Simulation summary

## WSnF5 (C2/c)
LDA results
remark: doubtful: it includes the strain energy of another functional's geometry
heat of formation: -2.1 eV per atom

## Mg4SnSeS2Te2 (Pm)
HSE06 results
calculated VBM–CBM gap: 1.1 eV

## Ti2NbRh3 (P4/mmm), (110) surface, thickness t = 8.2 Å
HSEsol+SOC results
work function Φ: 4.3 eV

## beta-Nb2C (P-31m), (10-10) surface, thickness t = 20.2 Å
PBEsol results
calculated VBM–CBM gap: 0.0 eV
experiment: bulk NbC0.5 (alloy, orthorhombic): band gap = 0 eV (a metal, no gap)

## BaPdIn (C2/m)
PET-OMat-S (machine-learned potential) results
heat of formation: -0.6 eV per atom

## ScHfNi (Pnma), (001) surface, thickness t = 11.4 Å
r²SCAN+rVV10 results
surface energy γ: 2.0 J/m²

## Hf4CuP (P4/mcc)
r²SCAN results
lattice constant a: 6.433 Å
c-axis lattice parameter: 5.237 Å

## LaTa2Ru3 (P4/mmm), (110) surface, thickness t = 6.6 Å
r²SCAN+SOC results
remark: doubtful: it includes the strain energy of another functional's geometry
surface energy γ: 2.1 J/m²

## FeC6Sn2N6 (P-3)
r²SCAN+D3(BJ) results
hole effective mass (harmonic mean over directions): 2.681 m_e

## Y2Pt6P (R-3m)
MACE-MPA-0 (machine-learned potential) results
volume: 18 Å^3/atom

## LaCoNi (P-6m2)
r²SCAN results
lattice constant a: 3.974 Å
c-axis lattice parameter: 4.100 Å

## tetragonal perovskite KNbO3, Co on the Nb site, Co doping level: 16.7%
EV93 results
total spin moment per cell: 1.994 μ_B
maximum spin magnetic moment on a single atom: 1.159 μ_B

## AlB2 (P6/mmm)
r²SCAN results
lattice constant a: 2.994 Å
c-axis lattice parameter: 3.268 Å
experiment: a = 3.003, c = 3.251 Å (hexagonal)

## Hf3TaS2Se6 (P2/m), two-dimensional crystal, 2 layers thick
HSE06+D3(BJ) results
remark: doubtful
density of states within about 0.2 eV of the Fermi energy: 0.257 states/eV per atom

## Cd6HgS4Se3 (R3m), neutral Hg-on-S antisite (site 1 of 4), 42-atom cell, from the pure elements
HSE06 results
remark: doubtful: it includes the strain energy of another functional's geometry
E_f: 4.0 eV

## HfFeP (Pnma), (100) surface, thickness t = 9.3 Å
r²SCAN results
surface energy γ: 2.5 J/m²

## Zr2TiNi4Sb4 (I-42m), Bi on the Sb site (site 1 of 2), site fraction 1/12
PET-OMat-S (machine-learned potential) results
substitutional energy: 0.8 eV

## MoSi3C4 (Cm)
PET-OMat-S (machine-learned potential) results
VRH shear modulus G: 100.9 GPa
Hill-averaged Young's modulus: 258.7 GPa
polycrystalline Poisson's ratio ν (Hill average): 0.282
vL (polycrystal): 8.840 km/s
polycrystalline transverse sound velocity: 4.870 km/s
elastic-constant Debye temperature TD: 723.6 K

## NaBS2 (R-3c), Pb on the Na site, Pb doping level: 8.33%
PBEsol results
total spin moment per cell: 1 μ_B
maximum spin magnetic moment on a single atom: 0.074 μ_B

## ScAg2CoF7 (Imma), O on the F site (next to 1 Sc), site fraction 1/28
r²SCAN results
remark: not the ground state
lattice constant a: 7.444 Å
unit-cell edge length b: 10.54 Å
c-axis lattice parameter: 7.768 Å
average distance from the impurity site to its closest neighbour: 1.954 Å

## Y3Pt8Cu (Cm), neutral Pt vacancy (site 3 of 4), 36-atom cell
PBEsol results
mean radial shift ⟨Δr⟩ of the defect's first neighbours (negative if inward): -0.017 Å
largest displacement of a host atom: 0.290 Å

## Mg4Zn4S3O2SeTe2 (Pmm2)
MACE-MPA-0 (machine-learned potential) results
heat of formation: -1.1 eV per atom

## NbAs2 (C2/m), Bi on the As site (8-fold site), site fraction 1/24
HSE06 results
calculated HOMO-LUMO gap: 0.000 eV

## RbK2H2F (I4/mmm), (001) surface, thickness t = 8.4 Å
PBEsol results
ionization potential: 3.9 eV

## Ba3CaMg (Cmcm), (010) surface, 12.1 Å film
MACE-MPA-0 (machine-learned potential) results
surface energy γ: 0.2 J/m²

## L12 TiPt3, Mn on the Pt site, site fraction 1/24
r²SCAN results
substitutional energy: 0.3 eV

## Sc4RuCu2Ga (R-3m)
optB88-vdW results
density of states within about 0.4 eV of the Fermi energy: 0.616 states/eV per atom

## SiC2N4 (Pn-3m), Ag substituting for Si, 1 in 4
BLYP results
remark: doubtful: it includes the strain energy of another functional's geometry
substitutional energy: 7.6 eV

## BaMgAgGa (R3m), (11-20) surface, thickness t = 4.7 Å
LDA results
calculated VBM–CBM gap: 0.0 eV

## Na3VO3S (R3c), N on the S site, site fraction 1/4
PBEsol results
total spin moment per cell: 1.001 μ_B

## HfZrAsP (P63mc), Nb on the Zr site, site fraction 1/8
optB88-vdW results
density of states within about 0.4 eV of the Fermi energy: 0.282 states/eV per atom

## NiAgZn4, (100) film, about 13 Å thick ({001} on the underlying tetragonal axes), with Cu for the outermost Zn
HSE06 results
calculated VBM–CBM gap: 0.0 eV